Computed values

[MACE-MPA-0 (machine-learned potential)] tetragonal Au₂IrSc (P4/mmm, No. 123), point defect Au_Ir⁰, relative to the pure elements, supercell of 32 atoms: E_f = 0.20 eV
[HSE] HfZrPt2GaBi (I-4): E_f = -1.04 eV/atom
[SevenNet-0 (machine-learned potential)] rhombohedral RhLa₂CaS₆ (R3̄, No. 148): elastic stiffness c11 = 95.29 GPa, elastic stiffness c12 = 57.67 GPa, elastic stiffness c13 = 28.55 GPa, elastic stiffness c33 = 38.82 GPa, elastic stiffness c44 = 2.93 GPa, highest zone-center phonon frequency of the computed cell = 347.4 1/cm
[HSE] orthorhombic GdF₃ (gadolinium trifluoride) (Pnma, No. 62), (010) facet, 7.0 Å thick film: theoretical VBM–CBM gap = 8.85 eV [expt.: GdF3 (Pnma): band gap = 11.0 eV (film)]
[GGA-PBEsol] Zr2CuP (Amm2), neutral Zr-on-Cu antisite, 28-atom cell, from the pure elements: E_f = 1.98 eV
[rVV10] PtTe (R-3m), As substituting for Te, 1 in 14: mean density of states in a window of roughly ±0.4 eV centred on EF = 0.503 states/eV per atom
[LDA] orthorhombic CuCsS (Cmcm, No. 63), point defect P_S, 1 of 12 replaced (remark: doubtful: it includes the strain energy of another functional's geometry): substitutional energy = 2.48 eV
[GGA-PBEsol] trigonal WNb₃Si₂C₆ (P3m1, No. 156), point defect Ga_Si (site 1 of 2), 1 of 6 replaced: mean density of states in a window of roughly ±0.4 eV centred on EF = 0.426 states/eV per atom